According to PBEsol, mercury at the indium position (HgIn) (site 2 of 5) in monoclinic In$_{5}$N$_{2}$As$_{3}$ in Cm (1 in 15) has a mean density of states in a window of roughly ±0.4 eV centred on E$_{F}$ of 0.161 states/eV per atom.

At the optB86b-vdW level, L10 PtPd in P4/mmm (remark: doubtful) shows a mean density of states in a window of roughly ±0.4 eV centred on E$_{F}$ of 1.552 states/eV per atom.

According to LDA, cubic W$_{2}$RbO$_{6}$ in Fd$\bar{3}$m has a mean density of states in a window of roughly ±0.4 eV centred on E$_{F}$ of 0.503 states/eV per atom.

According to PBEsol, a neutral vacancy on the silicon sublattice (VSi) (site 1 of 4) in orthorhombic ordered Zr$_{0.5}$Ti$_{0.5}$Si$_{2}$ in Amm2 (30-atom cell) has a mean density of states in a window of roughly ±0.4 eV centred on E$_{F}$ of 0.303 states/eV per atom.

At the PW91 level, germanium at the bismuth position (GeBi) in tetragonal Bi$_{2}$AlTlHf in P$\bar{4}$m2 (1 in 10) shows a mean density of states in a window of roughly ±0.4 eV centred on E$_{F}$ of 0.634 states/eV per atom.

At the r²SCAN level, rhombohedral ordered Sn$_{0.125}$Ge$_{0.625}$Si$_{0.25}$ in R3m shows a mean density of states in a window of roughly ±0.4 eV centred on E$_{F}$ of 0.030 states/eV per atom.

According to r²SCAN, cubic InAu$_{2}$Lu in Fm$\bar{3}$m has a mean density of states in a window of roughly ±0.4 eV centred on E$_{F}$ of 0.357 states/eV per atom.

According to PBE, rhombohedral ordered InAs$_{0.25}$Sb$_{0.75}$ in R3m (remark: doubtful) has a mean density of states in a window of roughly ±0.4 eV centred on E$_{F}$ of 0.069 states/eV per atom.

According to LDA, a neutral vacancy on the tungsten sublattice (VW) (next to 1 Ge and 9 Si) in orthorhombic W$_{3}$GeSi$_{5}$ in Fmm2 (27-atom cell) has a mean density of states in a window of roughly ±0.4 eV centred on E$_{F}$ of 0.174 states/eV per atom.

At the PBE level, monoclinic IrTiSi$_{2}$ in P2$_{1}$/m shows a mean density of states in a window of roughly ±0.4 eV centred on E$_{F}$ of 0.542 states/eV per atom.

At the PBEsol level, tungsten at the niobium position (WNb) (next to 3 C and 3 N) in hexagonal Nb$_{3}$CN$_{2}$ in P$\bar{6}$m2 (1 in 12) shows a mean density of states in a window of roughly ±0.4 eV centred on E$_{F}$ of 0.340 states/eV per atom.

According to PBEsol, tetragonal MnTiBa$_{2}$O$_{6}$ in P4/mmm (remark: not the ground state; doubtful) has a mean density of states in a window of roughly ±0.4 eV centred on E$_{F}$ of 0.103 states/eV per atom and a degree of spin polarisation around E$_{F}$ of 86.74 %.